Computed values

According to r²SCAN, Ir₇Mg₄Si₆ [Im3̄m] has a theoretical energy band gap of 0.00 eV. According to r²SCAN, LuN₃W [C2/c] has a theoretical density of 8.91 g cm⁻³, an energy relative to competing phases of -76 meV atom⁻¹ and a cohesive energy per atom of 6.50 eV/atom. According to r²SCAN, MgPtSi [P-62m] has an atomic volume of 15.7 A^3/atom. According to HSE06, Al₆CaMg₂O₁₂ [P6̄] has a theoretical direct gap Eg^dir of 5.16 eV, a theoretical density of 3.97 g cm⁻³ and an energy relative to competing phases of 76 meV atom⁻¹.